{"formula": "one Nb atom in Ru(10-11) (substitutional site, top surface layer)", "xc": "BEEF-vdW on rescaled rev-vdW-DF2 geometries", "remark": "the same calculation in rev-vdW-DF2 missed its lab check on pure metals", "substitutional energy of Nb at the Ru site (μ_Nb and μ_Ru from the pure solids) [eV]": -0.82, "ΔE_seg (this site minus the equivalent site at 4.4 Å depth) [eV]": -0.19}
{"formula": "α-cristobalite SiO2(101) with 4.9 single silanols per nm²", "case": "band of the antisymmetric C-H stretch of CH2 bonded to C and O (one mode per cell) at the reacting site after the step O-H* + SiMe3(OEt) → O-SiMe2(OEt)* + CH4, 1.6 nm² cell", "xc": "r2SCAN+rVV10", "remark": "such values missed their lab check in r2SCAN+rVV10; the product may have lower forms", "ν̃_harm [cm^-1]": 3039, "anharmonic frequency (Morse estimate) [cm^-1]": 2906, "ω_harm (D in place of H) [cm^-1]": 2258}
{"formula": "monoclinic HfO2", "sg": "P2_1/c, no. 14", "case": "complex of Sc at the Hf position and N at the O position (Sc_Hf–N_O), in its lowest form at each charge", "xc": "hybrid DFT (HSE06)", "remark": "the pair may not be bound; not checked against measurements", "lowest of the three principal elastic dipole components, charge -2, Fermi level pinned to the VBM (positive = lattice dilation) [eV]": 0.9, "intermediate principal value of the elastic dipole tensor (positive = expansive) for charge state -2, Fermi level at the VBM [eV]": 1.3, "largest principal value of the elastic dipole tensor in charge state -2 with the Fermi level at the VBM (positive for lattice expansion) [eV]": 10.5}
{"formula": "cubic ordered Mg0.75Cd0.25Te", "sg": "P-43m, no. 215", "case": "Pd at the Mg position (Pd_Mg), an ordered alloy", "xc": "G0W0 from r2SCAN + r2SCAN+rVV10 relaxation energies", "remark": "spin-orbit coupling matters here, and is left out; less sure for a partly filled d or f shell; the host's gap may be too narrow; not converged with the cell's size; not checked against measurements", "charge-state transition level (-1/-2) referenced to the VBM [eV]": 2.85}
{"formula": "the aqueous cleavage of the Sc-N bond of ScCl2(H2O)-NHSc(OH)2(H2O) (a cluster model of ScN) by HF", "case": "3 further explicit waters, etchant at 1 mol/L, a path on which the metal first binds the new group", "xc": "r2SCAN-D4/SMD//B3LYP-D4", "remark": "this method missed its lab check; the change with temperature is unreliable; the metal has fewer neighbors than in many solids, so may react far more easily than its film; the metal may hold too few waters; ωB97M-V's barriers on metals are below measured ones; forms with a further bridge, which can be much lower, were left out", "log10 of the reaction rate per bond in 1/s from the Eyring equation at 80 °C with 1 M etchant": 4.4}
{"formula": "bare β-Si3N4(0001)", "case": "Ti atom (bonded to 4 N, and to N of the surface) of intact adsorbed Ti(NMe2)4, coverage 0.67 per nm²", "xc": "HSE06 ΔSCF on r2SCAN+rVV10 geometries", "remark": "not checked against measurements; the surface is metastable, as it has a lower form; at best metastable, as a reacted form is lower; less sure, as electrons probably drifted into a level that the hole pulls down; less sure for a transition metal in a compound", "core-level Ti 2p3/2 binding-energy shift (relative to Ti bonded to 4 N in gaseous Ti(NMe2)4) [eV]": 2.31}
{"formula": "ZrO2 with the antipolar Pbca structure", "case": "clamped to the polar phase's (101) plane at -2% biaxial strain, in its own lowest orientation", "xc": "HSE06 on r2SCAN+rVV10 geometries", "remark": "not checked against measurements", "HOMO offset relative to the polar Pca2_1 film, with levels aligned at the anions [eV]": -0.09, "CBO with respect to the polar Pca21 film, aligned at the anions [eV]": -0.10}
{"formula": "an O vacancy with 2 La in place of 2 Hf beside it near the interface of amorphous HfO2 on amorphous SiO2", "case": "5.5 Å into the amorphous HfO2 from interface 1", "xc": "HISS", "remark": "one site in one model; shallow levels aren't counted; includes a wider rearrangement of the stack", "preferred charge state for a Fermi level at the valence band top of amorphous HfO2 [e]": 0.00, "stable charge q with the Fermi energy at the amorphous HfO2 conduction-band edge [e]": -2}
{"formula": "Be-doped 3C-SiC (F-43m) with 6.25% of the Si sites substituted (3.0×10²¹ cm⁻³)", "case": "periodic array of neutral dopants, at the undoped r2SCAN lattice, site symmetry -43m, no spin-orbit coupling", "xc": "TASK on r2SCAN geometries", "remark": "not checked against measurements; another form is close in energy, and other methods may prefer it", "magnetic moment per dopant atom [Bohr magnetons]": 0.40, "Be local moment [Bohr magnetons]": 0.02, "spin moment on the atoms adjacent to Be [Bohr magnetons]": 0.16}
{"formula": "O vacancy near the interface of SiO2 on strain-relaxed Si0.25Ge0.75(001)", "case": "1.6 Å into the amorphous SiO2 from interface 2, at a site bonded to 2 Si", "xc": "DFT (r2SCAN)", "remark": "one site in one model; shallow levels aren't counted", "stable charge state across the Si0.25Ge0.75 band gap [e]": 0.00}
{"formula": "hexagonal TaN", "sg": "P-6m2, no. 187", "case": "Rh in solid solution, rich limits set by the pure elements or spontaneous vacancies, ignoring other compounds", "xc": "RPBE on r2SCAN geometries", "remark": "not checked against measurements", "Ta-rich equilibrium activation enthalpy of interstitial diffusion, with its most stable site as the zero of energy [eV]": 9.36, "N-rich equilibrium activation enthalpy of interstitial diffusion, with its most stable site as the zero of energy [eV]": 11.25}
{"formula": "V substituting for Ti in amorphous Ti42Si8N50", "case": "mean over sites", "xc": "DFT (r2SCAN)", "remark": "not checked against measurements; a learned potential made the glass", "E_sub with μ_V and μ_Ti set to the bulk elements [eV]": 1.06}
{"formula": "amorphous In-Ga-Zn-O (In:Ga:Zn = 3:2:1)", "case": "O atom (neighbours In at 2.08 Å (which has 5 O), In at 2.16 Å (5 O), In at 2.34 Å (6 O); 2.19 Å from the defect) at an O vacancy holding two H (charge 0; as two H on metals; the missing O was bonded to 2 In, 1 Ga and 1 Zn; nearest metals Zn at 1.7 Å, Ga at 2.0 Å, In at 2.8 Å, In at 2.8 Å and In at 3.2 Å)", "xc": "HSE06 on r2SCAN geometries", "remark": "such values missed their lab check; a learned potential made the glass; includes a lasting rearrangement of the glass", "nuclear quadrupole coupling constant C_Q of ¹⁷O [MHz]": 4.74, "electric field gradient asymmetry parameter": 0.89}
{"formula": "Ir", "sg": "Fm-3m", "case": "Mn-C pair (Mn on Ir's site and interstitial C), 108-site supercell, 4.32 Å apart, sharing 1 host neighbour, C beside 6 Ir", "xc": "RPBE on rescaled r2SCAN geometries", "remark": "not checked against measurements; the functionals find different magnetic states", "binding energy (positive for attraction) [eV]": 0.052}
{"formula": "Ta2C", "sg": "P-3m1", "case": "Zr migration by the vacancy mechanism, on Ta's site, paired with a vacancy of Ta", "xc": "DFT (r2SCAN)", "remark": "not checked against measurements; activation energies built on it missed their lab check", "barrier to migration parallel to the (001) plane [eV]": 3.58, "upper bound on the 3D migration barrier [eV]": 6.22, "highest transition-state energy among the impurity hops, referenced to the ground-state impurity–vacancy complex [eV]": 3.58}
{"formula": "elementary step MoO2Cl2* → MoOCl2* + O* on the Si termination of tetragonal MoSi2(112) at 4.8 nm⁻² Cl precoverage", "case": "1.24 nm² cell", "xc": "harmonic transition-state theory on r2SCAN+rVV10//rev-vdW-DF2", "remark": "the same calculation in rev-vdW-DF2 missed its lab check on clean surfaces' barriers; the surface itself rearranges; the layer rearranges into a higher form than its reference, and a lower one may exist; the saddle has no imaginary mode on a rigid slab; may be too fast, as any rise to the separated fragments isn't counted", "log10 of the forward rate constant in s⁻¹ at 200 °C": 9.6, "log10 of the forward rate constant in s⁻¹ at 300 °C": 10.1, "log10 of the forward rate constant in s⁻¹ at 400 °C": 10.5}
{"formula": "wurtzite Al0.67Sc0.33N(0001) capacitor with short-circuited W(110) electrodes", "case": "8 cation planes thick, ordered alloy with zigzag chains of the rarer cation, bcc W strained to fit the film, abrupt single-domain model, with 1/3 N added for each outermost cation at its top interface, polarized away from the top interface, planes counted from the interface that the polarization points away from", "xc": "r2SCAN+rVV10", "remark": "not checked against measurements", "layer-averaged cation Bader charge (cation layer 7) [e]": 2.22, "layer-averaged cation Bader charge (cation layer 8) [e]": 2.08}
{"formula": "gas-phase reaction HfCl3(OPh) → HfCl3 + OPh", "xc": "a collision-limit estimate on r2SCAN-D4//PBE0-D3(BJ)", "remark": "not checked against measurements", "common logarithm of an upper bound on the high-pressure-limit rate constant in s⁻¹ at 200 °C": -27.7, "common logarithm of an upper bound on the high-pressure-limit rate constant in s⁻¹ at 300 °C": -19.5, "common logarithm of an upper bound on the high-pressure-limit rate constant in s⁻¹ at 400 °C": -13.8}
{"formula": "2H-WS2 (P63/mmc) with I on 6.25% of the S sites (2.3×10²¹ cm⁻³)", "case": "bulk layered crystal, periodic array of neutral dopants, at the undoped r2SCAN+rVV10 lattice, no spin-orbit coupling", "xc": "TASK on r2SCAN+rVV10 geometries", "remark": "not checked against measurements", "doping-induced valence band edge shift (aligned at the host cores) [eV]": 0.000, "Bloch spectral weight of the VB edge [%]": 94, "atom-projected weight of I at the valence band edge E_V [%]": 0.4, "host-core-aligned shift of the conduction band minimum (CBM) with doping [eV]": -0.281, "spectral weight retained by the conduction band edge [%]": 82, "I contribution to the conduction band minimum [%]": 6.1}
{"formula": "a regular Si-O bond near the interface of HfO2/SiO2 on Si(110)", "case": "1.0 Å into the amorphous SiO2 from interface 1, the upper (110) face of Si against SiO2, total charge 0, reaction: among the atoms of Si-O + HF, a step that breaks O-H and F-H and forms O-H, Si-F, O-Hf and Si-F", "xc": "HISS", "remark": "one path at one site in one model; an end point may not be fully relaxed; not checked against measurements", "ΔE_IS vs. neutral site + HF(g) [eV]": 0.02, "formation energy of the final state from the neutral site and gas-phase HF [eV]": 0.54}
{"formula": "amorphous InGaZnO4 of low density (5.24 g/cm³)", "case": "Zn atom (bonded to 4 O; 3.06 Å from the defect) at an O vacancy with one H 2.5 Å away (charge -1; as H on metal; the missing O was bonded to 2 In and 2 Zn; the metals nearest to the vacant site are In at 1.7 Å, Zn at 1.8 Å, In at 2.1 Å, Zn at 2.3 Å and Ga at 3.4 Å)", "xc": "HSE06 on r2SCAN geometries", "remark": "such values missed their lab check; a learned potential made the glass; it may ionize in a larger cell; metals trap two of the electrons, and in HSE06 such forms are almost never as stable as charge +1", "⁶⁷Zn NMR quadrupolar coupling parameter C_Q [MHz]": -11.2}
{"formula": "Mo(110)-(2×1) with 0.5 ML of O in threefold hollow sites", "case": "intact adsorbed SiH3(NMe2), coverage 0.89 per nm²", "xc": "r2SCAN on r2SCAN+rVV10 geometries", "remark": "at best metastable, as a reacted form is lower", "work function with the adsorbate present [eV]": 4.28}
{"formula": "O vacancy decorated with 2 H atoms near the amorphous HfO2/amorphous Al2O3 interface", "case": "0.1 Å into the amorphous Al2O3 from interface 1", "xc": "hybrid DFT (HSE06)", "remark": "one site in one model; a nearby site is lower; a lower state of another sort isn't counted; this method missed its lab check", "+2/0 CTL referenced to the VBM of amorphous HfO2 [eV]": 3.57}
{"formula": "[As(C6H4O2)2(OH)2]- (solvent: water)", "case": "octahedral, singlet, ligand bound by 4 phenolic O; ligand, in any protonation state: catecholate", "xc": "ωB97M-V/SMD//B3LYP-D4 with no outer waters", "lowest Wiberg bond order from As to the ligand's phenolic O": 0.53, "highest Wiberg bond order from As to the ligand's phenolic O": 0.56, "WBI of the As–O(hydroxide) bond": 0.67}